First-principles data

We ran PBE0@PBE on AlNO4(100) (I-4, #82) (film thickness 6.9 Å) and found that its conduction band minimum below the vacuum level is 3.59 eV.

When the (100) surface of In2AlAs3 (Imm2) (8.4 Å film) is calculated with DFT (LDA), the conduction band minimum below the vacuum level is 4.03 eV.

We ran DFT (r2SCAN) on a 2D sheet of GaS (R-3m, #166) (layer count 1) and found that its conduction band minimum below the vacuum level is 3.49 eV.

We ran DFT-PBE on the (100) surface of GeSi5 (I-4m2) (7.7 Å film, hydrogen-capped) and found that its conduction band minimum below the vacuum level is 3.35 eV.